First-principles data

* Zn2Ti3O8 (P4332): HSE average volume per atom 11.3 Å^3/atom